Calculated properties

* SiO2/4H-SiC(1-100), Si atom (bonded to 3 O at 1.59 to 1.91 Å and 1 C at 1.87 Å; 2.7 Å from the defect's centre; 0.7 Å into the amorphous SiO2 from the interface) at an O vacancy (charge +2; 0.3 Å into the amorphous SiO2 from the interface) in a stack: HSE06 ΔSCF (remark: atoms' shifts narrowly missed their lab check; one small model of the interface; the frozen core made Si's shifts 12% too large in test molecules) Si 2p binding energy shift with respect to the same atom without the defect 1.93 eV
* amorphous Ga-Zn mixed oxide with a molar Ga-to-Zn ratio of 1:2, O atom (bonded to 2 Ga and 1 Zn; 2.72 Å from the defect) at an O vacancy with one H 2.1 Å away (charge +1; as H on metal; the missing O was bonded to 3 Ga; the metals nearest to the vacant site are Ga at 1.9 Å, Ga at 2.2 Å, Ga at 2.4 Å, Zn at 2.6 Å and Zn at 2.7 Å): HSE06 on r²SCAN geometries (remark: such values missed their lab check; a learned potential made the glass; the sign means little, as η is near 1) ¹⁷O C_Q 5.67 MHz
* gaseous Nb(O)Et3⁺, doublet, rearranged, cation of: triethyloxoniobium: ωB97X-D3(BJ) vibrational zero-point energy 5.310 eV
* bare Si(111), with adatoms and rest atoms (2×2), C atom (in CH3In; bonded to 3 H and In) of reacted InMe3 (split into CH3In (on Si) and 2 × CH3 (on Si)), 0.65 nm⁻² coverage: HSE06 ΔSCF on r²SCAN+rVV10 geometries (remark: its lab check passed, but had no case like this; the real surface's full reconstruction is left out; other products may be lower) C 1s BE (vs. E_vac of the adsorbate-free surface, one-point calibration to experiment) 288.11 eV
* amorphous In-Ga mixed oxide with a molar In-to-Ga ratio of 3:1, In atom (with a share of the trapped electrons; neighbours O at 2.11, 2.15 and 2.17 Å; nearest metal In at 2.71 Å; 2.01 Å from the defect) at an O vacancy with one H 3.7 Å away (charge -1; as H on metal; the missing O was bonded to 2 In and 1 Ga; the metals nearest to the vacant site are In at 2.0 Å, In at 2.0 Å, In at 3.4 Å, In at 3.4 Å and In at 3.5 Å): LAK ΔSCF on r²SCAN geometries (remark: not checked against measurements; a learned potential made the glass; metals trap two of the electrons, and in HSE06 such forms are almost never as stable as charge +1; without the cell's charged background, about 0.2 eV higher per unit of positive charge) XPS chemical shift ΔEb of the In 3d level relative to its mean in the defect-free film -0.15 eV
* amorphous Ga-Zn mixed oxide with a molar Ga-to-Zn ratio of 1:5, Zn atom (bonded to 4 O; 2.74 Å from the defect) at an O vacancy with one H 2.4 Å away (charge -1; as H on metal; the missing O was bonded to 4 Zn; the metals nearest to the vacant site are Zn at 1.6 Å, Zn at 1.6 Å, Zn at 1.8 Å, Zn at 2.3 Å and Zn at 3.2 Å): r2SCAN (remark: such values missed their lab check; a learned potential made the glass; the structure isn't a minimum in HSE06; it may ionize in a larger cell; metals trap two of the electrons, and in HSE06 such forms are almost never as stable as charge +1; the sign means little, as η is near 1) ⁶⁷Zn quadrupole coupling constant (C_Q) 24.8 MHz, electric field gradient asymmetry parameter 0.96
* h-boron nitride (P63/mmc, No. 194), boron–boron defect pair (BN–BN), 0 charge state, lattice parameters fixed at experimental values: r2SCAN Bader effective charge of an individual B atom at a distance of 3.9 Å from the defect center 2.22 e
* reaction Ru(Me-amd)2(CO)2* → Ru(CH3NC(CH3)NCH2)(Me-amd)(CO)2* + H* on Al-terminated RuAl(100) precovered with 1.9 Me-amd per nm², 1.61 nm² cell, Me-amd: N,N'-dimethylacetamidinate: optB88-vdW//rev-vdW-DF2 (remark: the same calculation in rev-vdW-DF2 missed its lab check on clean surfaces' barriers; any barrier to entering the layer is left out) transition-state energy referenced to the vapour-phase reactant -0.94 eV
* magnesia, gold substitutional on magnesium (AuMg), spin state with total moment 1 μB for defect charge 0 and 0 μB for defect charge -1: HSE06 + one-dimensional multiphonon theory (remark: depends on where the coupling is taken; such values missed their lab check badly, and real capture can be far faster) direct multiphonon electron capture cross-section at 300 K, charge state 0 2.9e-20 cm², direct multiphonon electron capture cross-section at 150 K, charge state 0 1.4e-20 cm², direct multiphonon electron capture cross-section at 450 K, charge state 0 9.2e-20 cm², nonradiative electron capture coefficient at 300 K, direct multiphonon emission, for a center initially in charge state 0 5.7e-13 cm³/s, Ea of the electron capture cross section around 300 K, defect initially in charge state 0 0.06 eV
* an adatom of Ti on free-standing monolayer TiS3: r²SCAN+rVV10 (remark: depends on the cell's size; the same atoms are lower as another defect; not checked against measurements) binding energy of the free neutral atom to the sheet (positive if bound) 5.63 eV
* gaseous CoCp(CO)(N2)⁻, doublet, in loosely held pieces, anion of: carbonyl(cyclopentadienyl)(dinitrogen)cobalt: ωB97X-D3(BJ) vibrational zero-point energy 2.624 eV
* ZnMgO2 (Pmc21, No. 26), tin substitutional on zinc (SnZn), ordered alloy: r2SCAN Sn–O nearest-neighbour bond length for charge 0 2.18 angstrom, off-centre displacement of the Sn atom at charge 0 0.06 angstrom
* SiCl4 adsorbed on Si-terminated Mo3Si(110) precovered with 17.7 Mo per nm², 1.35 nm² cell: rev-vdW-DF2 (remark: this method missed its lab check on clean surfaces; an adsorbed state may be short-lived; it may split as it lands) energy of adsorption (negative = exothermic) -0.76 eV
* amorphous In-Ga-Zn oxide (In:Ga:Zn = 2:3:1), Ga atom (bonded to 4 O at 1.81 to 1.89 Å) (the 2nd highest in coupling of 3 such), defect-free, quenched sample 4: r2SCAN (remark: such values missed their lab check; a learned potential made the glass) gallium-71 quadrupolar coupling C_Q -18.4 MHz, electric field gradient asymmetry parameter 0.75
* reaction Ni(CH2CHCH2)2* + H* -> Ni(CH2CHCH2)* + CH3CHCH2* on silicon-terminated NiSi2(111) precovered with 7.8 H/nm², in-plane cell area 1.15 nm²: harmonic transition-state theory on r²SCAN+rVV10//rev-vdW-DF2 (remark: the same calculation in rev-vdW-DF2 missed its lab check on clean surfaces' barriers; the layer rearranges into a higher form than its reference, and a lower one may exist; the barrier may be too low, as DFT didn't follow the whole path; DFT didn't follow the whole path; may be too fast, as any rise to the separated fragments isn't counted) log10 of the forward rate constant in s⁻¹ at 200 °C, per site at unit coverages 8.4, log10 of the forward rate constant in s⁻¹ at 300 °C, per site at unit coverages 9.4, log10 of the forward rate constant in s⁻¹ at 400 °C, per site at unit coverages 10.1
* perovskite BaZrO3 with 2 Nb substituting for Zr and 1 Ba vacancy per 8 formula units, most stable ordering found, relaxed to zero stress, space group R-3m, pc axes ordered a ≤ b ≤ c, single domain at 0 K, clamped lattice: PBEsol (remark: the same calculation in r2SCAN+rVV10 missed its lab check) minimum principal static relative permittivity 89.1, intermediate principal component of the diagonalized static dielectric tensor 89.1, max. principal static k-value 126
* a shorted capacitor of polar (Pca21) Hf0.5Zr0.5O2 (001) between W(110) electrodes, 8 cation planes thick, ordered alloy, bcc W strained to fit the film, abrupt single-domain model, polarization counted from cubic fluorite, with Ti in place of the metal of the electrode's first plane at its top interface, polarized away from the top interface: TASK on r²SCAN+rVV10 geometries (remark: not checked against measurements) out-of-plane electric field E_film (negative if opposed to the polarization P) 5.5 MV/cm
* bare hexagonal La2O3(0001) surface, C atom (in C2H5S; bonded to 3 H and C) of reacted EtSH (split into C2H5S (on La) and H (on O)), 0.83 nm⁻² coverage: r²SCAN ΔSCF on r²SCAN+rVV10 geometries (remark: not checked against measurements; other products may be lower; a little less sure, as it converged slowly) Eb(C 1s) − Eb(1s of C bonded to 3 H and C in gaseous EtSH) -1.44 eV, final-state (screening) part of the C 1s shift (relative to C bonded to 3 H and C in gaseous EtSH) -1.09 eV
* tBuNH2 adsorbed on bare monoclinic HfO2(-111), coverage 0.76 per nm², intact: HSE06-D3//r²SCAN+rVV10 adsorption energy, defined as E(adsorbate/surface) − E(surface) − E(free adsorbate) -1.81 eV
* the reaction MoF6* + SiH3* → MoF5* + SiH3F* on Si-terminated Mo5Si3(110): harmonic transition-state theory on rev-vdW-DF2 (remark: this method missed its lab check on barriers; a lower path, on which other bonds change too, may exist; further bonds break past the saddle) log10 of the forward rate constant in s⁻¹ at 200 °C, per site at unit coverages -3.2, log10 of the forward rate constant in s⁻¹ at 300 °C, per site at unit coverages -0.3, log10 of the forward rate constant in s⁻¹ at 400 °C, per site at unit coverages 1.7, common logarithm of the rate constant of the back reaction in s⁻¹ per site, at 300 °C and unit coverages -10.1
* reaction NiCp(NO)* → Ni(NO)* + (Cp)* on Ni-terminated δ-Ni2Si(100) (axes b < a < c) precovered with 3.8 Cl per nm², in-plane cell area 1.05 nm²: r²SCAN+rVV10//rev-vdW-DF2 (remark: the same calculation in rev-vdW-DF2 missed its lab check on clean surfaces' barriers; the layer rearranges into a higher form than its reference, and a lower one may exist; an adsorbate's ring lies on the surface, and has nearly left its metal; the barrier may be too high, as the path starts above the reactants' lowest state) Ea from the adsorbed reactant 1.37 eV
* gaseous TiCp(NMe2), name: (cyclopentadienyl)(dimethylamido)titanium: binary-encounter-Bethe (BEB) theory on G0W0 levels//ωB97X-D3(BJ) (remark: not checked against measurements) electron-impact TICS at 8 eV 0.415 Å², electron-impact TICS at 10 eV 1.62 Å², electron-impact TICS at 12 eV 3.15 Å², electron-impact TICS at 15 eV 5.96 Å², electron-impact TICS at 20 eV 11.4 Å², electron-impact TICS at 30 eV 19.0 Å²
* Ga vacancy in the interface region of an Al2O3 overlayer on Ga-terminated GaAs(001), d = 0.1 Å from interface 1 on the GaAs side, upper GaAs (001) face with cation termination contacting Al2O3, 2×As + 3×O coordination: HSE06 (remark: one site in one model; this method missed its lab check) Fermi contact coupling of 75As at the atom carrying the most spin, charge state 0 285.0 MHz
* Si–Si oxidation by HO2⁻(aq) in silicon modeled as the SiF3-SiH(SiH3)2 cluster, 1 M etchant, +3 explicit H2O, multi-step oxidation: B3LYP-D4/C-PCM (remark: this method missed its lab check; another path, with a much lower barrier, may be taken instead) G(top) − G(bottom) at 25 °C for the two points that set the ωB97M-V barrier 25.7 kJ/mol
* amorphous In-Ga mixed oxide with a molar In-to-Ga ratio of 1:2, O atom (neighbours Ga at 1.95 Å (which has 5 O), Ga at 1.99 Å (6 O), In at 2.13 Å (6 O), Ga at 2.34 Å (5 O); 2.4 Å from the defect) at interstitial H (charge -1; as H on metal; nearest metals Ga at 1.7 Å, Ga at 1.9 Å, In at 3.3 Å, Ga at 3.4 Å and Ga at 3.4 Å): LAK ΔSCF on r²SCAN geometries (remark: not checked against measurements; a learned potential made the glass; usually not the lowest form at this charge; without the cell's charged background, about 0.2 eV higher per unit of positive charge) XPS chemical shift ΔEb of the O 1s level relative to its mean in the defect-free film -0.93 eV
* H-covered Si(001)-2×1, strained by −3.0% in its plane, neutral Ga atom on Si's site, 2.22 nm² cell: HSE06-D3(BJ)//r²SCAN+rVV10 (remark: its electronic state is in doubt; its k-points omit Γ, so the gap may be too wide) calculated gap of the thin slab with its surface states (with Ga in the third atomic layer (between the dimer rows)) 0.29 eV, highest occupied level of the slab (with Ga in the third atomic layer (between the dimer rows), relative to vacuum) -5.14 eV, lowest unoccupied level of the slab (with Ga in the third atomic layer (between the dimer rows), relative to vacuum) -4.85 eV, calculated gap of the thin slab with its surface states (with Ga in the third atomic layer (under a dimer row)) 0.32 eV, highest occupied level of the slab (with Ga in the third atomic layer (under a dimer row), relative to vacuum) -5.20 eV, lowest unoccupied level of the slab (with Ga in the third atomic layer (under a dimer row), relative to vacuum) -4.88 eV
* reaction ZrCp2Cl2* → Zr(cyclo[CCHCHCHCH])CpCl2* + H* on Si-terminated ZrSi2(021) (axes c < a < b): optB88-vdW//rev-vdW-DF2 (remark: this method puts whole depositions too far uphill) reaction energy at infinite separation of the adsorbed species -0.86 eV
* WSe2, recoiling Se atom, 2H polytype, bonded to 3 W, 150-atom cell at 0 K, at r2SCAN+rVV10's lattice, kicked about 3° off [10-10], 65° from pointing at a bonded neighbour, on a line that passes 1.5 Å from the W atom 3.9 Å ahead, one trajectory after a recoil of 51.4 eV: HSE06 on r²SCAN geometries (remark: not checked against measurements) total formation energy of the relaxed residual defects 7.64 eV
* the reaction CH2OH* → CH2* + OH* on Al/Cu-terminated η2-CuAl(001) (axes b < c < a): harmonic transition-state theory on r²SCAN+rVV10//rev-vdW-DF2 (remark: the same calculation in rev-vdW-DF2 missed its lab check on barriers) lg(k_fwd/s⁻¹) at 200 °C 7.4, lg(k_fwd/s⁻¹) at 300 °C 8.6, lg(k_fwd/s⁻¹) at 400 °C 9.5, common logarithm of the rate constant of the back reaction in s⁻¹ per site, at 300 °C and unit coverages -1.0
* zircon-type hafnium orthosilicate, copper substitutional on hafnium (CuHf), charge 0, spin 3/2, about Cs symmetry, nucleus: Si with 4 O at 1.57 to 1.67 Å, 3.49 Å from the atom with the most spin: HSE06 (remark: a lower, rearranged state exists; the ground state is unsure; the isotropic part lacks core polarization) ²⁹Si principal hyperfine coupling constant (smallest in magnitude) 8.99 MHz, ²⁹Si principal hyperfine coupling constant (intermediate in magnitude) 9.61 MHz, largest-magnitude principal component of A(²⁹Si) 9.83 MHz
* amorphous In-Ga oxide (In:Ga = 2:1), O atom (bonded to 3 In and 1 Ga at 1.83 to 2.26 Å) (the higher in coupling of 2 such), defect-free, quenched sample 3: HSE06 on r²SCAN geometries (remark: such values missed their lab check; a learned potential made the glass) ¹⁷O C_Q -1.55 MHz
* amorphous Ga-Zn mixed oxide with a molar Ga-to-Zn ratio of 5:1, O atom (bonded to 2 Ga and 1 Zn at 1.85 to 2.05 Å), no defects, quench #6: r2SCAN (remark: such values missed their lab check; a learned potential made the glass) ¹⁷O C_Q 5.10 MHz, electric field gradient asymmetry parameter 0.89